First-principles data

crystal; case; functional; remark; mean energy of the lowest Nb d level in the conduction band (above the valence band edge) [eV]; bottom of the lowest Nb d level in the conduction band (above the valence band edge) [eV]; top of the lowest Nb d level in the conduction band (above the valence band edge) [eV]; filling of the lowest Nb d level in the conduction band [%]; share on Nb of the lowest Nb d level in the conduction band [%]
In2O3 (Ia-3) with Nb on 3.12% of the In sites (9.5×10²⁰ cm⁻³); periodic array of neutral dopants, site beside 6 O, at the undoped r2SCAN lattice, site symmetry 2, no spin-orbit coupling; HSE06 on r²SCAN geometries; "not checked against measurements; another form is close in energy, and other methods may prefer it; its carriers just fill a band of the ordered array, and might be free in a random alloy"; 4.54; 4.51; 4.57; 0.0; 61